{"formula": "amorphous In-Ga-O with In:Ga = 3:1", "case": "O atom (bonded to 3 In and 1 Ga; 2.88 Å from the defect) at an O vacancy (charge +2; the missing O was bonded to 4 In; nearest metals In at 2.5 Å, In at 2.6 Å, In at 2.7 Å, In at 2.8 Å and Ga at 2.9 Å)", "xc": "LAK on r2SCAN geometries", "remark": "such values missed their lab check; a learned potential made the glass; the sign means little, as η is near 1", "¹⁷O QCC (C_Q) [MHz]": -3.03}